Simulation summary

| Formula | Symmetry | Case | Method | Remark | Result |
|---|---|---|---|---|---|
| amorphous SiBCN with 8 at.% H (Si₂₈B₂₄N₅₄C₈H₁₀ model) | - | one CO2 molecule, at one cell's lowest site, centred 3.12 Å from the nearest atom of the undisturbed glass, closest contact O to H 2.53 Å | PBE0-D3(BJ) on r2SCAN+rVV10 geometries | not checked against measurements; the glass is a bond-switching model; for the intact gas, which may also react with the glass | incorporation energy relative to the isolated gas species (negative if bound) -0.58 eV |
| BaIrIn₄ | Pmma, no. 51 | r2SCAN structure, axes b < c < a | r²SCAN | - | average carrier speed at the Fermi level 6.59 ×10⁵ m/s |
| H interstitial in amorphous In-Ga-Zn-O (In:Ga:Zn = 4:1:1) | - | - | r²SCAN | a learned potential made the glass; not checked against measurements; leaves out levels buried in the valence band; some of its traps are shallow in r2SCAN, and may ionise in a larger cell | standard deviation over sites of the filled Kohn-Sham defect level (charge -1, as a hydroxyl beside two trapped electrons) 0.32 eV |
| non-crystalline In-Zn oxide of metal composition In:Zn = 1:1 | - | O atom (neighbours Zn at 2.10 Å (which has 4 O), In at 2.11 Å (5 O), In at 2.16 Å (6 O), In at 2.25 Å (5 O); 2.43 Å from the defect) at interstitial H (charge 0; as H on metal; nearest metals Zn at 1.8 Å, Zn at 1.8 Å, In at 2.9 Å, In at 3.0 Å and Zn at 3.2 Å) | LAK on r2SCAN geometries | a learned potential made the glass; the structure isn't a minimum in HSE06; this form is never the stable one in HSE06 | isotropic hyperfine interaction constant of the ¹⁷O nucleus -30.3 MHz; ¹⁷O hyperfine tensor eigenvalue closest to zero -16.4 MHz; ¹⁷O hyperfine principal value (intermediate in magnitude) -16.6 MHz; oxygen-17 principal hyperfine parameter A of largest magnitude -57.7 MHz |
| the Σ51 (551)[1-10] symmetric tilt grain boundary in fcc Ag | - | - | RPBE | the same calculation in r2SCAN missed its lab check | σGB (grain boundary energy) 0.364 J/m^2 |
| clean ruthenium (0001) surface | - | tetrakis(dimethylamido)hafnium adsorbed on a full inhibitor layer of methoxytrimethylsilane (bound by SiMe3(OMe) → SiC4H11O* + ½ H2; 2.5 per nm²), less one molecule per cell,, 1.57 nm² cell, gas at 10 Pa | transition-state theory on optB88-vdW//r2SCAN+rVV10 | not checked against measurements; with estimated vibrations | log10(θ) at adsorption-desorption equilibrium for the intact molecule, 250 °C, reactions ignored -7.8 |
| bare RuAl(110) | - | N atom (bonded to 2 N, and to Ru of the surface) of intact adsorbed benzotriazole, coverage 1.00 per nm² | r2SCAN on r2SCAN+rVV10 geometries | - | N Bader charge (ground state) -0.20 e; Q_Bader of N (final state, incl. core-hole charge) -0.44 e; number of electrons gained by the adsorbate on core-hole formation from Bader analysis, which overestimates the charge transfer 0.89 |
| gas-phase dissociative ionization e⁻ + SnMe3(NMe2) → SnMe2(NMe2) + CH3⁺ + 2 e⁻ | - | - | PBE0-D3(BJ)//ωB97X-D3(BJ) | not checked against measurements | thermodynamic energy threshold E_thr at 0 K 12.68 eV |